DFT results

* ThPd2Ge2 in I4/mmm, (100) surface, 8.5 Å film: DFT (r2SCAN) surface energy 1.54 J/m²